First-principles data

Q: What does PET-OMat-S (machine-learned potential) give for NiCo3Fe4 (space group No. 123)?
A: The lowest optical phonon at the zone centre (negative if imaginary) is 120.3 cm⁻¹.

Task: estimate the PBE result for ordered Hg0.5Zn0.5S (space group No. 156).
Answer: lowest optical phonon at the zone centre (negative if imaginary) 40.06 cm⁻¹

Q: What does MACE-MPA-0 (machine-learned potential) give for HgZnSSe (space group P3m1)?
A: The lowest optical phonon at the zone centre (negative if imaginary) is 37.40 cm⁻¹.

Q: What does MACE-MPA-0 (machine-learned potential) give for SiGe (space group P-6m2)?
A: The lowest optical phonon at the zone centre (negative if imaginary) is 92.76 cm⁻¹.

Task: estimate the optB88-vdW result for rocksalt hafnium monocarbide (uniaxial [001] strain of -3%).
Answer: lowest optical phonon at the zone centre (negative if imaginary) 390.8 cm⁻¹

Task: estimate the MACE-MPA-0 (machine-learned potential) result for Fe6CoMn (space group No. 166).
Answer: lowest optical phonon at the zone centre (negative if imaginary) 145.9 cm⁻¹

Q: What does SevenNet-l3i5 (machine-learned potential) give for ordered Ta0.5Nb0.5C (space group No. 187) (ε_biax = -0.8% in the (0001) plane)?
A: The lowest optical phonon at the zone centre (negative if imaginary) is 146.6 cm⁻¹.

Q: What does LDA give for PtTe2 (space group P-3m1)?
A: The lowest optical phonon at the zone centre (negative if imaginary) is 103.8 cm⁻¹.